DFT (LDA) run on Nb-W-Mn compound NbWMn4 in P-3m1, +3% equibiaxial strain in (0001) (remark: doubtful: the average over energy may be far from the value at the Fermi level itself, and can even change the other way) finished: N(E) within ~0.4 eV of E_F = 1.492 states/eV per atom
BEEF-vdW run on La-Al-Bi compound LaAlBi2 in P6/mmm (remark: doubtful) finished: N(E) within ~0.4 eV of E_F = 0.306 states/eV per atom
HSE12s run on barium strontium iron selenide Ba3SrFe2Se9 in P3m1, at p = 3 GPa (remark: not the ground state) finished: N(E) within ~0.4 eV of E_F = 0.329 states/eV per atom, spin polarization near the Fermi level = -2.40 %, maximum site-projected spin moment = 3.856 μ_B
GFN1-xTB (tight binding) run on niobium molybdenum rhenium selenide Nb2MoReSe8 in P3m1, -1% equibiaxial strain in (0001) (remark: doubtful: it relaxed to a cell whose proportions differ from the given one's by over 8%) finished: N(E) within ~0.4 eV of E_F = 0.745 states/eV per atom, strain energy = 1.277 meV atom⁻¹, mean in-plane stress σ_∥ (positive = tensile) = -1.167 GPa
TM run on VTi5C6 in C2/m finished: N(E) within ~0.4 eV of E_F = 0.254 states/eV per atom
TM run on Fe2Co3Ga in P-3m1 finished: N(E) within ~0.4 eV of E_F = 0.411 states/eV per atom, spin polarization near the Fermi level = -13.44 %, maximum site-projected spin moment = 2.827 μ_B
DFT-r2SCAN run on Cd-Pd-Zn compound CdPd5Zn2 in P4/mmm finished: N(E) within ~0.4 eV of E_F = 0.366 states/eV per atom, energy relative to the I4/mmm ordering = -25.43 meV atom⁻¹
DFT-r2SCAN run on Mn3Rh in P-4m2, +1.8% shear strain between [001] and [110] finished: N(E) within ~0.4 eV of E_F = 0.639 states/eV per atom, maximum site-projected spin moment = 3.336 μ_B; vs measured: unstrained Mn3Rh (cubic, Pm-3m): ordered moment = 3.5 μB (for Mn, 4.2 K)
N12 run on scandium silver vanadium telluride Sc3Ag3VTe8 in R-3m finished: N(E) within ~0.4 eV of E_F = 0.404 states/eV per atom, spin polarization near the Fermi level = 49.73 %, maximum site-projected spin moment = 1.558 μ_B
DFT-PBEsol run on In3NAs2 in P3m1, at 3 GPa finished: N(E) within ~0.4 eV of E_F = 0.131 states/eV per atom
DFT-PBEsol run on Mo15Co in Pm-3m, -0.75% uniaxial strain along [111] finished: N(E) within ~0.4 eV of E_F = 0.798 states/eV per atom, spin polarization near the Fermi level = -3.70 %, maximum site-projected spin moment = 1.219 μ_B, strain energy = 0.832 meV atom⁻¹, σ_uniaxial (tensile > 0) = -2.223 GPa
DFT-PBEsol run on Sn3CGe2 in P-4m2 finished: N(E) within ~0.4 eV of E_F = 0.170 states/eV per atom
HSEsol+SOC run on Y-Co-Cu-Pd compound Y4CoCuPd in P2/m finished: N(E) within ~0.4 eV of E_F = 0.566 states/eV per atom
DFT-r2SCAN run on GaSb (gallium(III) antimonide) in Pa-3, +0.8% equibiaxial strain in (111) finished: N(E) within ~0.4 eV of E_F = 0.135 states/eV per atom, strain energy = 1.098 meV atom⁻¹, mean in-plane stress σ_∥ (positive = tensile) = 0.878 GPa
DFT-r2SCAN run on W4Cr9 in R-3m, -2.4% biaxial strain in the (0001) plane finished: N(E) within ~0.4 eV of E_F = 1.002 states/eV per atom, mean in-plane stress σ_∥ (positive = tensile) = -14.03 GPa
GFN1-xTB (tight binding) run on niobium molybdenum sulfide NbMo3S8 in Imm2 finished: N(E) within ~0.4 eV of E_F = 0.379 states/eV per atom
DFT-r2SCAN run on FeRuZn6 in Cmcm, +2.25% shear strain between [010] and [001] finished: N(E) within ~0.4 eV of E_F = 0.276 states/eV per atom, maximum site-projected spin moment = 2.484 μ_B, strain energy = 1.832 meV atom⁻¹, shear component of the stress tensor = 1.956 GPa
DFT-r2SCAN run on hafnium molybdenum phosphide HfMo6P4 in P-6m2, at p = 3 GPa finished: N(E) within ~0.4 eV of E_F = 0.614 states/eV per atom
DFT-PBEsol run on BaMn2PSb in I4mm, spins alternating (100) planes (remark: doubtful: the average over energy may be far from the value at the Fermi level itself, and can even change the other way) finished: N(E) within ~0.4 eV of E_F = 0.709 states/eV per atom
DFT-r2SCAN run on Sn2CrTe2F2 in P-4m2, under biaxial strain of +4.5% in the (001) plane, other dimensions fixed (remark: not the ground state) finished: N(E) within ~0.4 eV of E_F = 0.498 states/eV per atom, maximum site-projected spin moment = 3.886 μ_B, strain energy = 30.58 meV atom⁻¹, mean in-plane stress σ_∥ (positive = tensile) = 4.194 GPa
optB88-vdW run on lanthanum nickel arsenide La2NiAs in Pnma finished: N(E) within ~0.4 eV of E_F = 0.776 states/eV per atom
rVV10 run on C12H36Br2P4Tc in I-42m, at p = 1 GPa finished: N(E) within ~0.4 eV of E_F = 0.056 states/eV per atom, spin polarization near the Fermi level = -82.56 %, maximum site-projected spin moment = 0.689 μ_B
optB88-vdW run on yttrium molybdenum copper oxide YMo4Cu3O12 in Im-3 finished: N(E) within ~0.4 eV of E_F = 0.547 states/eV per atom
DFT-HSE06 run on tantalum rhenium telluride Ta4ReTe10 in Cm, -2% equibiaxial strain in (001) finished: N(E) within ~0.4 eV of E_F = 0.348 states/eV per atom